First-principles data

Q: What does DFT-HSE06 give for Sr3AuN (Pm-3m)?
A: The frequency of the lowest Γ-point optical mode (negative values denote imaginary frequencies) is 42.60 1/cm.

Q: What does DFT-PBEsol give for CsRbAuF6 (Cm)?
A: The frequency of the lowest Γ-point optical mode (negative values denote imaginary frequencies) is 53.32 1/cm.

Q: What does r²SCAN+D3(BJ) give for Ca4Nb2O9 (P6_3/m)?
A: The frequency of the lowest Γ-point optical mode (negative values denote imaginary frequencies) is -73.89 1/cm, the mean clamped-ion dielectric constant is 3.659, the zero-frequency electronic refractive index (directional average) is 1.913 and the optical anisotropy Δn (ne − no) is -0.129.

Task: estimate the HISS result for CV2 (P-3m1) (uniaxial strain ∥ [11-20]: -2.4%).
Answer: frequency of the lowest Γ-point optical mode (negative values denote imaginary frequencies) 226.3 1/cm